Computed values

1. Ru(C2H5)Cp(CO)2 adsorbed on Ru(0001) precovered with 1.9 (Cp) per nm², in-plane cell area 1.59 nm²: rev-vdW-DF2 shortest bond from adsorbate Ru to surface Ru 2.84 Å, shortest bond from adsorbate C to surface Ru 2.07 Å, shortest bond from adsorbate O to surface Ru 2.13 Å, longest Ru-C bond length within the adsorbate 2.34 Å, longest C-C bond length within the adsorbate 1.52 Å, longest C-O bond length within the adsorbate 1.27 Å